First-principles data

1. α-cristobalite SiO2(101) with 4.9 single silanols per nm², band of the O-H stretch of OH bonded to Si (the lower in wavenumber of 2 such; one mode per cell) at the reacting site after the step Y-O-H* + HfCl4 → Y-O-HfCl3* + HCl (earlier: YCp3 binds at O-H and loses Cp as CpH, then H2O replaces the grafted group's Cp with OH, releasing CpH (twice)), 1.6 nm² cell: DFT-PBEsol (remark: not checked against measurements; another conformer than in r2SCAN+rVV10; one OH had gained or lost an atom beforehand, which the equation doesn't show; the product may have lower forms) infrared intensity per cell for polarization perpendicular to the surface 4.2 km/mol